ordered Mg₀.₅Cd₀.₅Se (0 1 0) (space group No. 8), 10.6 Å slab by PET-OMat-S+D3(BJ) (machine-learned potential) -> E_surf 0.55 J/m2
HfCoNiGa (1 1 0) (space group No. 216), 4.2 Å slab by DFT-PBEsol -> E_surf 1.82 J/m2